- Al₂O₃ (amorphous, clean surface), etch step CF4(g) → CF3 (on 1 Al and 1 O) + F (on 1 Al) (CF4 breaking its C-F bond), simulation cell of 1.11 nm²: RPBE//r²SCAN+rVV10 (remark: not checked against measurements; one patch of a glass that a learned potential made) activation barrier (from the adsorbed state) 1.46 eV, transition-state energy (relative to the separated reactants) 1.57 eV, reverse barrier 3.26 eV, overall barrier (largest rise from any state to a later one) 1.57 eV
- tetragonal GeO₂, migration of the Zr_Ge–V_Ge pair, path: the lowest for long-range travel along one line, charge -4: r2SCAN (remark: a rival form or path lies close; not checked against measurements) migration barrier at a hydrostatic volume change of -1.5% 3.260 eV, migration barrier at a hydrostatic volume change of +1.5% 3.212 eV, migration barrier at -2% biaxial strain in the (001) plane 2.973 eV, migration barrier at +2% biaxial strain in the (001) plane 3.415 eV, migration barrier at -1% strain under uniaxial stress along [100] in the most favourable orientation 3.159 eV, migration barrier at +1% strain under uniaxial stress along [100] in the most favourable orientation 3.222 eV
- In-Ga-Zn oxide (amorphous, 2:1:1 metal atomic ratio), Zn atom (bonded to 4 O and 1 H; to 4 O without the defect; 2.10 Å from the defect) at an O vacancy with one H 2.6 Å away (charge -1; as H on metal; the missing O was bonded to 1 In, 1 Ga and 2 Zn; the metals nearest to the vacant site are Ga at 1.6 Å, In at 1.7 Å, Zn at 2.2 Å, Zn at 2.3 Å and Zn at 3.6 Å): r2SCAN (remark: such values missed their lab check; a learned potential made the glass; metals trap two of the electrons, and in HSE06 such forms are almost never as stable as charge +1) quadrupole coupling C_Q of ⁶⁷Zn -21.1 MHz, field-gradient asymmetry η 0.74
- reaction MoH2Cp2* → MoH2(cyclo[CCHCHCHCH])(Cp)* + H* on Mo/N-terminated β-Mo2N(001): harmonic transition-state theory on RPBE//rev-vdW-DF2 (remark: an adsorbate's ring lies on the surface, and has nearly left its metal; it probably has a faster way to split) log10 of the forward rate constant in s⁻¹ (200 °C) 7.0, log10 of the forward rate constant in s⁻¹ (300 °C) 7.9, log10 of the forward rate constant in s⁻¹ (400 °C) 8.6, log10 of the backward rate constant in s⁻¹ (300 °C, per site at unit coverages) 4.8
- aqueous-phase deprotonation step [Au(C₅H₇O₂)(H₂O)] → [Au(C₅H₇O₂)(OH)]⁻ + H⁺, ligand, in any protonation state: acetylacetonate: ωB97M-V/SMD//B3LYP-D4 with no outer waters and a literature proton hydration energy (remark: this method missed its lab check; the method's mean absolute error on like measurements is 4.1 log units) pKa at 25 °C 6.9, standard Gibbs energy of reaction at 25 °C 39.6 kJ/mol
- monoclinic HfO2 (P21/c), Al on Hf's site next to Al on Hf's site, charge -1, spin 1/2, about C1 symmetry, nucleus: Al with 4 O at 1.84 to 1.88 Å, part of the defect, 2.62 Å from the atom with the most spin: HSE06 (remark: this charge is never the stable one; the isotropic part lacks core polarization) isotropic ²⁷Al hyperfine coupling a -12.8 MHz, axial ²⁷Al hyperfine coupling b (A∥ = a + 2b) 0.32 MHz
- zircon-type HfSiO₄, Si on the Hf site neighboring Si on the Hf site, charge +1, spin 1/2, about C1 symmetry, nucleus: Hf with 8 O at 1.98 to 2.35 Å, 2.35 Å from the atom with the most spin: DD-PBE0 on HSE06 geometries (remark: the isotropic part lacks core polarization) isotropic ¹⁷⁷Hf hyperfine coupling a -12.0 MHz, axial ¹⁷⁷Hf hyperfine coupling b (A∥ = a + 2b) -0.49 MHz
- P42/nmc tetragonal HfO₂, Sc on 6.25% of cation sites, compensating O vacancies on 1.56% of O sites, Hf₃₀Sc₂O₆₃ SQS supercell, one configuration, matched to the polar phase's (111) plane at -2% biaxial strain, own lowest-energy orientation: HSE06 on r²SCAN+rVV10 geometries (remark: not checked against measurements; the tetragonal cell is distorted, and is tetragonal only on average) highest filled level relative to the polar Pca21 film's (aligned at the anions) -0.06 eV, lowest empty level relative to the polar Pca21 film's (aligned at the anions) 0.79 eV
- Ir_i in amorphous MgSiO₃, q = 0, cell-to-cell mean: r2SCAN (remark: a learned potential made the glass) Bader charge of Ir (at the transition state of migration) -0.23 e, net spin moment (at the transition state of migration) 1 μB, distance from Ir to its nearest atom (at the transition state of migration) 2.03 Å, strain energy of the glass (at the transition state of migration) 2.10 eV
- clean (2 × 1) Si(001) surface, band of the symmetric Si-Cl stretch of Cl bonded to Si (mixed with the motion of the slab's own bonds; Ge-Si stretch of Si bonded to three Cl and Ge; the lower in wavenumber of 2 such; one mode per cell) at the reacting site after the step SiHCl3(g) → SiCl3* + H* (at the two atoms of one dimer (bare Si and bare Ge)), in-plane cell area of 2.4 nm²: PBEsol (remark: not checked against measurements; the product may have lower forms; less sure, as it couples to atoms that were held) infrared intensity (per cell, field normal to the surface) 0.1 km/mol
- amorphous In-Ga oxide (In:Ga = 1:2), O atom (neighbours Ga at 1.85 Å (which has 4 O), In at 2.10 Å (5 O), In at 2.16 Å (5 O)), defect-free, quenched sample 5: HSE06 ΔSCF on r²SCAN geometries (remark: not checked against measurements; a learned potential made the glass) core-level O 1s binding-energy shift (relative to its element's mean in the defect-free film) 0.26 eV
- low-cristobalite SiO₂(101) carrying 4.9 single (Q³) SiOH groups per 100 Å², reaction Zr-O-H* + InMe3 → Zr-O-InMe2* + CH4 (next cycle's ligand exchange; following O-H* + ZrCl4 → O-ZrCl3* + HCl and then O-ZrCl3* + H2O → O-ZrCl2(OH)* + HCl and then O-ZrCl2(OH)* + H2O → O-ZrCl(OH)2* + HCl and then O-ZrCl(OH)2* + H2O → O-Zr(OH)3* + HCl; the grafted Zr is bonded to one O and one OH of the surface), in-plane supercell area of 1.63 nm²: transition-state theory on HSE06-D3(BJ)//r²SCAN+rVV10 (remark: r2SCAN+rVV10 missed its lab check on barriers) log10 of the rate of crossing the barrier in s⁻¹ (from the gas at 1 Torr, per free site, 100 °C) 3.9, log10 of the rate of crossing the barrier in s⁻¹ (from the gas at 1 Torr, per free site, 200 °C) 2.9, log10 of the rate of crossing the barrier in s⁻¹ (from the gas at 1 Torr, per free site, 300 °C) 2.2, log10 of the rate of crossing the barrier in s⁻¹ (from the gas at 1 Torr, per free site, 400 °C) 1.8, log10 of the rate constant of crossing the barrier in s⁻¹ (from the adsorbed state, 100 °C) 4.6, log10 of the rate constant of crossing the barrier in s⁻¹ (from the adsorbed state, 200 °C) 6.0
- rearranged form of bare β-Si3N4(0001), one impact of a neutral 25 eV O atom, incident along the normal, aimed at a point 0.1 Å from the highest Si atom, on a line that passes 0.10 Å from Si 0.6 Å below the top and 1.66 Å from N at the top, slab at 0 K, at the moment of the greatest force on the projectile: RPBE on r²SCAN geometries (remark: not checked against measurements; one trajectory, not a mean) potential energy (relative to the slab at rest and the projectile far away) 17.77 eV
- reaction Ni(CH2CHCH2)2(g) + 3 Al(CH3)3(g) → NiAl(s) + 2 Al(CH2CHCH2)(CH3)2(g) + 5/4 C2H4(g) + 5/2 CH4(g): optB88-vdW//rev-vdW-DF2 (remark: this method missed its lab check, putting depositions too far uphill) electronic reaction energy -2.36 eV, reaction free energy with each gas at 1 bar (200 °C) -2.92 eV, reaction free energy with each gas at 1 bar (300 °C) -3.04 eV, reaction free energy with each gas at 1 bar (400 °C) -3.17 eV
- In_i in amorphous W₅₀Si₂₀N₃₀, initially placed in the largest voids and relaxed, averaged over sites: RPBE on r²SCAN geometries (remark: the same calculation in r2SCAN missed its lab check; a learned potential made the glass; an estimate, as the glass settled further at some sites; the glass settled further at some sites; other atoms move most in some hops; single hops understate the barrier to diffusion) solution energy at the easiest hop's saddle (against bulk In) 3.17 eV
- diamond-cubic Ge (Fd-3m), Li on Ge's site: HSE06 (remark: a further charge may be stable; a charge may not be stable; this method missed its lab check) lowest stable charge -3 e